Calculations on Ga3GeSr2 [Pmm2] with DFT (r2SCAN) yield a real part ε_1 of the complex permittivity for 633 nm light of 13 and an imaginary relative permittivity (2nk) at 633 nm of 19.
With r2SCAN+rVV10, we obtain for Cs4RbKAs2 [P-6m2] a theoretical band gap E_g of 0.26 eV.
Calculations on C6H10N4O4 [P-1] with r2SCAN+rVV10 yield a bulk-to-shear modulus ratio of 2.07, a v_l of 4.21 km/s, a v_t of 2.28 km/s, a Debye sound velocity v_D of 2.55 km/s, a θ_Debye of 372 K and a κ_min of 1.2 W/m·K.
Calculations on MnO5PV [P-1] with r2SCAN+U yield an O 2p PDOS per atom integrated over occupied states of 5.1 and a normalized first moment of the occupied O 2p projected density of states about the VBM of -4.64 eV.
Calculations on N3TiZr2 [I4/mmm] with DFT (r2SCAN) yield a D(E_F) of 0.38 per eV per atom.
Calculations on Sr4IrBi [C2/c] with DFT (r2SCAN) yield a first-neighbor distance r(Sr–Ir) of 3.07 Å and a first-neighbor distance r(Sr–Bi) of 3.47 Å.
With r2SCAN+rVV10, we obtain for Cd5Cl12Hg [C2/m] a convex hull distance ΔE_hull of 6 meV atom⁻¹, an E_coh of 2.61 eV per atom, a ρ of 4.42 g/cm3 and a formation energy with SOC of -1.322 eV per atom.
With DFT (r2SCAN), we obtain for Co4InMn [F-43m] a distance between nearest cobalt atoms of 2.38 Å, a first-neighbor distance r(Co–In) of 2.81 Å and a first-neighbor distance r(Mn–Co) of 2.81 Å.
With r2SCAN+rVV10, we obtain for C10H13N5OS [C2] an electron density-of-states effective mass of 8.1 m0, a conduction-band effective DOS at 300 K of 5.8e+20 cm^-3, a CB1–CB2 separation of 0.00 eV, a hole effective mass m_p* of 35 m0, a m*_DOS,h of 11 m0 and an effective valence band density of states (300 K) of 9e+20 cm^-3.
Calculations on HfO6PbRa2 [Fm-3m] with r2SCAN shifted to the HSE06 gap yield a photon energy at which the direct absorption coefficient reaches 10 μm⁻¹ of 4.27 eV, a 589 nm absorption coefficient due to k-conserving transitions of 0.00 per μm and a η_max of an ideal 0.5 μm thick solar cell (direct transitions only) of 0.4 %.
Calculations on Ni8Pt2Sb [C2/m] with DFT (r2SCAN) yield a bare plasma frequency ω_pl of 3.96 eV, an RMS Fermi velocity of 2.44 ×10⁵ m/s, a product of electrical resistivity ρ and carrier mean free path λ of 10.8 ×10⁻¹⁶ Ω m², a lowest Drude plasma frequency of 3.81 eV, a largest principal value of ω_p of 4.13 eV and a ρ × λ (best axis) of 9.27 ×10⁻¹⁶ Ω m².
Calculations on NiV7 [I4/mmm] with DFT (r2SCAN) yield a resistivity–mean free path product along the worst axis of 15.2 ×10⁻¹⁶ Ω m².
Calculations on CuMnO6Sr3 [C2/c] with r2SCAN+U yield a m_h* (∥ c) of 4.8 m0 and a m_h* normal to the bc plane of 13 m0.
Calculations on Au2HgTh [Fm-3m] with DFT (r2SCAN) yield a wavelength at the reflectance minimum of 490 nm and a reflectivity at the dip of 35 %.
Calculations on GeMg2Sc [P4/mmm] with DFT (r2SCAN) yield a volume-normalised absorption cross-section of a small spherical particle in water over 400–700 nm of 13 μm²/μm³ and a volume-normalised absorption cross-section of a small spherical particle in water over 700–1350 nm of 6.5 μm²/μm³.
With DFT (r2SCAN), we obtain for ScNiAlN [P4/nmm] a Sc 3d PDOS per atom integrated over occupied states of 1.6, a centre of gravity of the occupied Sc 3d states with respect to the Fermi energy of -3.65 eV, a Ni 3d PDOS per atom integrated over occupied states of 8.9, a centre of gravity of the occupied Ni 3d states with respect to the Fermi energy of -2.04 eV, an Al 3p PDOS per atom integrated over occupied states of 2.0 and a centre of gravity of the occupied Al 3p states with respect to the Fermi energy of -3.81 eV.